Computed values

monoclinic mercury titanium oxide HgTi15O32 (C2/m, no. 12), spin polarization neglected by r2SCANh -> ΔEf -3.10 eV per atom
cubic lanthanum nickel silicide LaNiSi (P2_13, no. 198) by r2SCAN -> ΔEf -0.76 eV per atom
cubic KBaScWO6 (F-43m, no. 216) by PBEsol -> ΔEf -2.83 eV per atom
tetragonal rubidium aluminum silicide Rb7Al6Si6 (I4/mmm, no. 139) by r2SCAN+rVV10 -> ΔEf -0.10 eV per atom
tetragonal intermetallic V3Re4Al (I4/mmm, no. 139) by r2SCAN -> ΔEf -0.39 eV per atom
trigonal barium lead vanadium oxide BaPb8V6O24 (P-3m1, no. 164) by r2SCAN -> ΔEf -2.19 eV per atom
ScHf9N12 (P2/m) by r2SCAN -> ΔEf -1.92 eV per atom
Cs24Sn7P2Te23 (P1) by HSEsol -> ΔEf -0.93 eV per atom
orthorhombic intermetallic Cr4Co2IrPt (Pmmn, no. 59) by LDA -> ΔEf -0.12 eV per atom
rhombohedral chromium titanium nitride CrTiN2 (R-3m, no. 166) by r2SCAN -> ΔEf -1.38 eV per atom
rhombohedral thallium barium oxide Tl2BaO2 (R-3m, no. 166) by rev-vdW-DF2 -> ΔEf -1.51 eV per atom
tetragonal intermetallic Ta2NbOs2 (I4/mmm, no. 139) by r2SCAN -> ΔEf -0.27 eV per atom
trigonal rhenium boride Re2B3 (P-3m1, no. 164) by PBEsol -> ΔEf -0.42 eV per atom
rhombohedral cesium copper oxide Cs2Cu3O4 (R-3m, no. 166) by r2SCAN+U+rVV10 -> ΔEf -1.05 eV per atom
tetragonal potassium aluminum silicide KAlSi (P4/nmm, no. 129) by r2SCAN -> ΔEf -0.15 eV per atom
Bi2Ge3Se6 (P21/m) by r2SCAN+D4 -> ΔEf -0.28 eV per atom